Simulation summary

## HfCl4 adsorbed on bare CoSi2(111), ending in a Si-Co-Si trilayer, coverage 0.91 per nm², intact
vdW-DF2 results
remark: at best metastable, as a reacted form is lower in r2SCAN+rVV10
shortest bond from adsorbate Hf to surface Co: 2.78 Å